Simulation summary

formula, space group, method, compression modulus [GPa], experiment
Gd1 Mg2 Pd1, I4/mmm, r²SCAN, 62, -
perovskite MgGeO3, Pnma, SG4, 201, bulk modulus = 229 GPa (perovskite)